Al4 Co1 Ru5 in No. 123 | PET-OMat-S (machine-learned potential) | bulk modulus: 196 GPa
Ga1 N8 Sc1 Y6 in No. 10 | DFT (LDA) (remark: doubtful: it includes the strain energy of another functional's geometry) | formation energy: -1.81 eV/atom
LaBiH2I4 in C2/m | PET-OMat-S+D3(BJ) (machine-learned potential) | volume: 28.1 Å³/atom
Al2 Fe5 Si1 in No. 69 | PET-OMat-S (machine-learned potential) | shear modulus (Hill average): 110.3 GPa | Young's modulus (Hill average): 273.1 GPa | Poisson's ratio (Hill average): 0.237 | longitudinal speed of sound in a polycrystal: 6.906 km/s | transverse speed of sound in a polycrystal: 4.052 km/s | elastic Debye temperature: 598.5 K
Br4 Cl2 Pb3 in No. 164 | r2SCAN+rVV10 | volume: 33.1 Å³/atom
Al4 Cu1 Ge2 La1 in No. 166 | DFT-PBEsol | density of states within about 0.2 eV of the Fermi level: 0.199 states/eV per atom | shear modulus (Hill average): 54.02 GPa | Young's modulus (Hill average): 133.9 GPa | elastic constant C11: 163.1 GPa | elastic constant C12: 47.69 GPa | elastic constant C13: 48.17 GPa
Ca1 Ga2 Sb1 in No. 123 | optPBE-vdW (remark: doubtful) | mean Fermi velocity: 6.700 10⁵ m/s
BaPtIrGa2 in I-4m2 | MACE-MPA-0 (machine-learned potential) | elastic constant C44: 40.85 GPa | Poisson's ratio (Hill average): 0.323 | longitudinal speed of sound in a polycrystal: 3.193 km/s | transverse speed of sound in a polycrystal: 1.634 km/s | elastic Debye temperature: 196.2 K
Ga1 In7 Se5 Te3 in No. 156, pressure: 4.5 GPa | HSE06+D3 | calculated band gap: 0.85 eV
S2 Se2 Sn5 Te1 in No. 160, (10-10) biaxial strain, ε = +0.8% | revTPSS | calculated smallest direct gap: 0.247 eV
Ba1 Cu2 Mg1 P2 in No. 164, (10-10) biaxial strain, ε = +3% | SevenNet-0 (machine-learned potential) | energy relative to the unstrained cell: 9.779 meV/atom | mean in-plane stress, positive in tension: 2.675 GPa
Rh3 Ti1 Zr2 in No. 71, +1.5% [001] uniaxial strain | DFT-PBEsol | calculated band gap: 0.00 eV